Simulation summary

Formula, Space group, Theory, Result
Mg2B2O5, P-1, r²SCAN, mean Mg on-site force constant 174 N/m; mean B on-site force constant 643 N/m; mean O on-site force constant 374 N/m
Na5Gd4Si4O16F, "I-4, no. 82", r²SCAN, mean Na on-site force constant 41 N/m; mean Gd on-site force constant 246 N/m; mean Si on-site force constant 751 N/m; mean O on-site force constant 270 N/m; mean F on-site force constant 81 N/m
CaAl2Se2S2, Cccm, r²SCAN, mean Ca on-site force constant 43 N/m; mean Al on-site force constant 194 N/m; mean Se on-site force constant 131 N/m; mean S on-site force constant 140 N/m
copper gallium oxide, "Pna21, no. 33", r²SCAN, mean Cu on-site force constant 75 N/m; mean Ga on-site force constant 341 N/m; mean O on-site force constant 225 N/m
Na2MgSn, P63/mmc, r²SCAN, mean Na on-site force constant 27 N/m; mean Mg on-site force constant 59 N/m; mean Sn on-site force constant 70 N/m
sodium cadmium phosphate, "Pnma, no. 62", r²SCAN, mean Na on-site force constant 64 N/m; mean Cd on-site force constant 143 N/m; mean P on-site force constant 978 N/m; mean O on-site force constant 317 N/m
LiPd, "P-6m2, no. 187", r²SCAN, mean Li on-site force constant 49 N/m; mean Pd on-site force constant 111 N/m
Y3ScS6, "R-3, no. 148", r²SCAN, mean Y on-site force constant 134 N/m; mean Sc on-site force constant 135 N/m; mean S on-site force constant 112 N/m
SrVO3, P21/m, r2SCAN+U, mean Sr on-site force constant 112 N/m; mean V on-site force constant 476 N/m; mean O on-site force constant 206 N/m
Sn5Se6, C2/m, r2SCAN+rVV10, mean Sn on-site force constant 60 N/m; mean Se on-site force constant 54 N/m
tin monotelluride, "Pnma, no. 62", r2SCAN+rVV10, mean Sn on-site force constant 59 N/m; mean Te on-site force constant 73 N/m
SnP3, R-3m, r²SCAN, mean Sn on-site force constant 98 N/m; mean P on-site force constant 157 N/m
Sr3ZnPdO6, "R-3c, no. 167", r²SCAN, mean Sr on-site force constant 126 N/m; mean Zn on-site force constant 104 N/m; mean Pd on-site force constant 637 N/m; mean O on-site force constant 160 N/m
YScCr2O8, "F222, no. 22", r2SCAN+U, mean Y on-site force constant 223 N/m; mean Sc on-site force constant 129 N/m; mean Cr on-site force constant 723 N/m; mean O on-site force constant 227 N/m
SnS2, R-3m, r2SCAN+rVV10, mean Sn on-site force constant 181 N/m; mean S on-site force constant 126 N/m
PrPO4, P21/c, r²SCAN, mean Pr on-site force constant 203 N/m; mean P on-site force constant 1014 N/m; mean O on-site force constant 334 N/m